Simulation summary

compound	space group	method	elastic stiffness coefficient c44 [GPa]	Poisson's ratio (Hill)	aggregate compressional wave velocity VP [km/s]	transverse wave speed cT in a polycrystalline solid [km/s]	Debye temperature derived from elastic moduli [K]
Na3VTe4	I-43m	r²SCAN	1.45	0.422	2.355	0.865	93.04
tetragonal AgCo2Hf2	P4/mbm	PET-OMat-S (machine-learned potential)	59.21	0.343	4.193	2.051	271.3